With PBEsol, we obtain for the Al adatom on Al-terminated θ-CuAl2(211) (most stable termination, unreconstructed) (remark: the same calculation in r2SCAN missed its lab check on pure metals' adatoms; this ideal face wouldn't be stable in equilibrium) a migration energy along [-111] of 0.73 eV, an effective diffusion barrier along [-111], formation energy plus migration barrier, stoichiometric crystal at 300 °C of 0.90 eV, an activation energy for migration across [-111] of 0.98 eV and an activation energy for diffusion perpendicular to [-111] (formation + migration), stoichiometric crystal at 300 °C of 1.15 eV. Calculations on Oᵢ diffusion in rock-salt CTa (Fm-3m) (path: the lowest for long-range travel) with PBEsol (remark: not checked against measurements) yield a barrier height for migration of 0.87 eV, a migration volume ΔVm = ∂Em/∂P of -0.7 Å^3, a strain derivative of the migration barrier for biaxial strain in the (001) plane (tensile positive) of 25 meV/% and a strain derivative of the migration barrier for uniaxial stress along [100] (tensile strain positive) of 11 meV/%. Calculations on diffusion of Ni-site Cr via Ni vacancies in B31 NiSi (path: the lowest for long-range travel along one line) with PBEsol (remark: not checked against measurements) yield a barrier height for migration of 2.30 eV. With r²SCAN, we obtain for Alᵢ diffusion in N₃Ta₄ (I4/mmm) (ordered alloy) (remark: not checked against measurements) an activation energy for migration within the (001) plane of 2.83 eV, an upper bound on the 3D migration barrier of 4.06 eV and a solution energy at the highest saddle point, relative to bulk Al of 8.87 eV. With optB86b-vdW on r2SCAN geometries, we obtain for Naᵢ diffusion in HfN (Fm-3m) (remark: not checked against measurements) a 3D migration barrier of 1.26 eV and a solution energy at the highest saddle point, relative to bulk Na of 10.91 eV. With RPBE, we obtain for the Si adatom on the Si-terminated (101) surface of ThSi₂-type LaSi₂ (most stable rearrangement of the surface atoms found with 1×1 periodicity) (remark: the same calculation in r2SCAN missed its lab check on pure metals' adatoms; a lower path may exist) a migration energy along [010] of 0.45 eV, an effective diffusion barrier along [010], formation energy plus migration barrier, stoichiometric crystal at 300 °C of 0.63 eV, an activation energy for migration across [010] of 1.05 eV, an activation energy for diffusion perpendicular to [010] (formation + migration), stoichiometric crystal at 300 °C of 1.22 eV and a saddle-point energy for migration across [010] relative to the path's lowest metastable state of 0.54 eV. With r²SCAN, we obtain for diffusion of the pair of substitutional S and a vacancy on Si sites along the (211) twin boundary in C11b WSi2 (remark: not checked against measurements) a migration energy along [1-20] of 2.02 eV, a migration energy along [21-5] of 2.38 eV, a lowest activation energy for migration along the boundary minus that in the bulk of 0.74 eV and a migration barrier in the easiest direction minus the bulk's, plus the segregation energy of -0.98 eV. Calculations on Hfᵢ diffusion in β-N₄Si₃ (path: the lowest for long-range travel along one line, charge +2) with HSE06 (remark: not checked against measurements) yield a barrier height for migration of 0.70 eV and a migration volume ΔVm = ∂Em/∂P of -0.5 Å^3. Calculations on diffusion of the Si self-interstitial along the coincidence interface of Si-terminated CoSi2(111) with Ti(0001) (7:12 coincidence cell, rotation angle 10.9°, Ti strained by -2.2% and -2.2%) with RPBE (remark: the same calculation in r2SCAN missed its lab check; an idealized interface; may depend on the cell's width; metastable, as the host can rebuild around the defect; the defect probably lies lower away from the interface; not relaxed in its magnetic state; the interface was relaxed in a higher electronic state) yield a migration energy along [-101] of 1.26 eV and a migration energy along [1-21] of 1.26 eV. With RPBE, we obtain for Al vacancy in Pd2Al3 (P-3m1) (remark: the same calculation in r2SCAN missed its lab check on diffusion in compounds) a migration barrier in the basal plane of 0.98 eV, an activation energy for diffusion in the basal plane (formation + migration), stoichiometric crystal at 300 °C of 2.67 eV, an activation energy for migration along [001] of 1.03 eV and a c-axis diffusion activation energy Q, E_f + Em, stoichiometric composition at 300 °C of 2.72 eV. Calculations on Hf-Si divacancy in Hf2Si (I4/mcm) with PBEsol (remark: the same calculation in r2SCAN missed its lab check on diffusion in compounds; a lower path may exist) yield a migration barrier in the basal plane of 1.49 eV and an activation energy for diffusion in the basal plane (formation + migration), stoichiometric crystal at 300 °C of 7.54 eV. With RPBE, we obtain for the Au vacancy on Al-terminated P21/m AuAl(001) (ideal surface cut, minimum-energy termination, setting with β = 92°) (remark: the same calculation in r2SCAN missed its lab check on pure metals' adatoms; its lowest form is Au vacancy plus Al on Au's site plus Au on Al's site; a lower path may exist; may depend on the cell's size; this ideal face wouldn't be stable in equilibrium) a migration energy along [010] of 0.88 eV, an energy barrier for migration parallel to [010] from the lowest metastable minimum on the path of 0.35 eV and a saddle-point energy Esp for jumps parallel to [010], measured from the unreconstructed defect of 0.19 eV.